DFT results

triclinic KSb2Se4 (#2), (011) slab, terminated by Se over Se and K by r2SCAN+rVV10 -> surface energy γ 0.27 J/m²
tetragonal CeAg2Ge2 (#139), (101) slab, terminated by a half-occupied layer of Ce over Ag by DFT (r2SCAN) -> surface energy γ 1.15 J/m²
orthorhombic caesium tetrachlorogallate (CsGaCl4) (#62), (100) slab, terminated by Cl over Cs by r2SCAN+rVV10 -> surface energy γ 0.19 J/m²
tetragonal Y2Be2GeO7 (#113), (201) slab, terminated by 2 O over O by DFT (r2SCAN) -> surface energy γ 1.35 J/m²